Computed values

Ni5PdSi3 (Amm2); MACE-MPA-0 (machine-learned potential) (remark: doubtful: the cell and its end members may not have kept one structure); energy of mixing from Pd2Si and Ni2Si in the P-62m structure: 43.58 meV/atom
orthorhombic NiPd$_{5}$Si$_{3}$ (No. 38); PBEsol (remark: doubtful: the cell and its end members may not have kept one structure); energy of mixing from Pd2Si and Ni2Si in the P-62m structure: 49.91 meV/atom